Simulation summary

When an As atom (bonded to 1 Al at 2.43 Å and 3 Ga at 2.45 to 2.46 Å; 4.0 Å from the defect's centre; 4.9 Å into the Al0.25Ga0.75As from the interface) at Ga on As's site (charge 0; spin moment 2 μB; 4.9 Å into the Al0.25Ga0.75As from the interface) in a stack of Al0.25Ga0.75As coherently grown on (001)-oriented GaAs is calculated with PBEsol ΔSCF on HSE06 geometries (remark: atoms' shifts narrowly missed their lab check; one small model of the interface; the alloy is an ordered stand-in; includes this model's interface dipole), the initial-state part of the As 3d shift (relative to the mean line inside the GaAs without the defect) is -0.23 eV and the final-state (screening) part of the As 3d shift (relative to the mean line inside the GaAs without the defect) is 0.02 eV.

When tantalum replacing gallium in ZB gallium(III) arsenide (charge +2, atom: As with 1 Ta at 2.47 Å and 3 Ga at 2.53 Å, 2.5 Å from the defect) is calculated with r2SCAN ΔSCF (remark: such values missed their lab check; one k-point can split like atoms by about 0.3 eV), the initial-state part of the As 3d shift (relative to the perfect crystal) is 0.54 eV.